Compound & Space group & Method & Static dielectric constant \\
\hline
monoclinic ordered Sc$_{0.125}$Al$_{0.875}$N & No. 8 & r²SCAN & 8.9 \\
rhombohedral MnTi$_3$V$_2$P$_6$O$_{24}$ & No. 146 & r2SCAN+U and HSE06 & 10.6 \\
triclinic calcium magnesium pyrophosphate & No. 2 & r²SCAN & 8.2 \\
tetragonal CdCu$_2$SiSe$_4$ & No. 121 & r²SCAN & 11.2 \\
BaLu2O4 & Fd-3m & r²SCAN & 15.7 \\
tetragonal EuLi$_2$GeS$_4$ & No. 121 & r2SCAN and HSE06 & 9.4 \\
triclinic V$_3$Mg$_2$NaO$_{10}$ & No. 2 & r²SCAN & 8.5 \\
orthorhombic aluminium oxyfluoride & No. 62 & r²SCAN & 6.4 \\
tetragonal Ru2Si3 & P-4c2 & r²SCAN & 102.0 \\
monoclinic PdBaF$_5$ & No. 15 & r2SCAN and HSE06 & 8.7 \\
tetragonal Cu$_2$Sr$_5$O$_8$ & No. 139 & r²SCAN & 13.9 \\
orthorhombic ZnMg$_2$F$_6$ & No. 58 & r²SCAN & 5.2 \\